{"compound": "Al vacancy decorated with 3 H atoms near the amorphous Al2O3/amorphous InGaZnO4 interface", "system": "a-Al2O3 side of interface 1, d = 1.8 Å", "method": "DFT (r2SCAN)", "remark": "one site in one model; includes a wider rearrangement of the stack; not checked against measurements", "binding energy of 3 H relative to free atoms (positive = bound), with the Fermi level at midgap of amorphous InGaZnO4 [eV]": 13.86, "binding energy against dissociation into 3 free H atoms (positive = bound), at EF = EC of amorphous InGaZnO4 [eV]": 11.59}
{"compound": "a Si vacancy with added 3 H near the interface of Si4O5N2 on Si(001)", "system": "3.4 Å into the Si from interface 1", "method": "DFT (r2SCAN)", "remark": "one site in one model; a nearby site is lower; a lower state of another sort isn't counted; a broken-symmetry spin state; not checked against measurements", "passivation energy gain relative to 3 free H atoms (positive = bound), for charge 0 both with and without the added atoms [eV]": 9.58, "energy to remove 3 H atoms to the free-atom limit, Fermi level at the top of the Si valence band [eV]": 9.58, "E_bind (positive = bound) referenced to 3 H atoms in vacuum, EF = (E_VBM + E_CBM)/2 of Si [eV]": 9.58}
{"compound": "V_GaH_3 complex near the Al2SiO5/GaN(0001) interface", "system": "at a depth of 3.5 Å in GaN, measured from interface 1 between its Ga face (0001) and Al2SiO5", "method": "hybrid DFT (HSE06)", "remark": "one site in one model; the defect moves or rebonds away from this site; includes a wider rearrangement of the stack; not checked against measurements", "Eb(3 H), free-atom reference, positive if bound, EF = E_VBM + Eg/2 of GaN [eV]": 12.92}
{"compound": "V_Si + 3 H near the HfO2/Si(001) interface", "system": "interface 1 (HfO2 on the upper Si(001) face), 3.1 Å into the Si", "method": "HISS", "remark": "one site in one model; includes a wider rearrangement of the stack; the carrier is trapped on other atoms nearby; not checked against measurements", "passivation energy gain relative to 3 free H atoms (positive = bound), for charge +1 both with and without the added atoms [eV]": 8.22}